First-principles data

With r2SCAN+rVV10, we obtain for a C atom (bonded to 3 H and C; C-C 1.54 Å) of intact adsorbed ZnEt2 on HfO2(001) (monoclinic, fluorinated, bridging F: 7.6 nm⁻²) (coverage 0.95 per nm²) (remark: one of several forms of this termination; the surface is metastable, as it has a lower form) a C-H bond distance of 1.09 angstrom and a height relative to the topmost heavy atom of the surface before adsorption of 2.2 angstrom.